DFT results

| Compound | Space group | Method | net spin moment [μB per atom] |
|---|---|---|---|
| Ca5Pb2SnBr16 | Cm | HSEsol | 0.00 |